Task: estimate the r2SCAN on r2SCAN+rVV10 geometries result for a substrate-free brookite-type TiO2 film ((001) orientation, 6 cation layers) (indexed on a 9.2 × 5.4 × 5.1 Å cell, with 2 NH3 taken up on each face per 50 Å² cell) (remark: not checked against measurements; these methods wrongly put other TiO2 phases below rutile).
Answer: E − E(bulk P42/mnm rutile + free NH3) at 0 K 98.0 meV per cation and bulk energy difference ΔE (parent crystal minus P42/mnm rutile) -28.7 meV per cation